First-principles data

MgIn2O4 (Imma, no. 74), Pb dopant on an In site (6-fold site), 1 of 8 replaced | OFR2 (remark: doubtful: it includes the strain energy of another functional's geometry) | substitution energy 2.54 eV
NiGa5 (I4/mcm), Co substituting for Ni, 1 in 4 | optB88-vdW (remark: doubtful: it includes the strain energy of another functional's geometry) | substitution energy 0.11 eV
Zr4SnC2As (P-6m2, no. 187), P dopant on an As site, 1 of 4 replaced | BEEF-vdW (remark: doubtful: it includes the strain energy of another functional's geometry) | substitution energy -0.41 eV
chalcopyrite CdGeAs2 (I-42d, no. 122), Fe dopant on a Cd site, 1 of 8 replaced | PET-OMat-S+D3(BJ) (machine-learned potential) | substitution energy 0.87 eV
SrPd2GeP (I4mm, no. 107), Cd dopant on a Pd site, 1 of 10 replaced | rev-vdW-DF2 (remark: doubtful: it includes the strain energy of another functional's geometry) | substitution energy 1.00 eV
Mo4GaGeC2 (P-6m2, no. 187), Si dopant on a Ge site, 1 of 4 replaced | r²SCAN | substitution energy -0.21 eV
MgZn5SeTe5 (P1, no. 1), Bi dopant on a Zn site (site 1 of 5), 1 of 10 replaced | PBEsol+D3 (remark: doubtful: it includes the strain energy of another functional's geometry) | substitution energy 1.95 eV
rutile GeO2 (P42/mnm), Pt substituting for Ge, 1 in 8 | r²SCAN+D3(BJ) | substitution energy 3.89 eV
Sn2Si5Ge7 (I-4m2, no. 119), As dopant on a Ge site (site 1 of 4), 1 of 14 replaced | GGA-PBEsol | substitution energy 0.47 eV
YPtPdIn (F-43m, no. 216), Zn dopant on a Pt site, 1 of 8 replaced | r²SCAN | substitution energy 1.36 eV
Heusler LiNi2Ge, Zn dopant on a Ni site, 1 of 16 replaced | r²SCAN-L (remark: doubtful: it includes the strain energy of another functional's geometry) | substitution energy 0.59 eV
Zn2SiO4-V (Imma, no. 74), S dopant on an O site (site 1 of 4), 1 of 16 replaced | r²SCAN | substitution energy 4.50 eV
MgZnO2 (Pmc21), F substituting for O (next to 3 Mg and 1 Zn), 1 in 16 | SevenNet-0 (machine-learned potential) | substitution energy 0.05 eV
Zr2In9 (P-3m1, no. 164), Ta dopant on a Zr site, 1 of 6 replaced | r²SCAN-L (remark: doubtful: it includes the strain energy of another functional's geometry) | substitution energy 1.96 eV
MgNi2P2 (I4/mmm, no. 139), Cu dopant on a Ni site, 1 of 10 replaced | GGA-PBEsol | substitution energy 0.97 eV
ordered MoS1.5Te0.5 (Pmm2, no. 25), In dopant on a Mo site (site 4 of 4), 1 of 8 replaced | rVV10 | substitution energy 4.21 eV